Calculated properties

Q: What does DFT-PBE give for the (100) surface of MoSiO4 [Cmmm] (6.3 Å film) (remark: doubtful)?
A: The work function φ is 5.69 eV.

Task: estimate the PET-MAD-S 1.6 (machine-learned potential) result for cubic Ga1 In3 Sb4 [P-43m].
Answer: volume per atom 33.4 Å^3/atom

Task: estimate the PBE+D3(BJ) result for the (010) surface of AgCuS2 [P21/c] (9.5 Å film).
Answer: DOS within ~0.2 eV of EF 0.690 states/eV per atom

Task: estimate the DFT-PBEsol result for the orthorhombic As1 Cd1 (010) surface [Pbca] (7.8 Å film).
Answer: CBM depth below vacuum 3.94 eV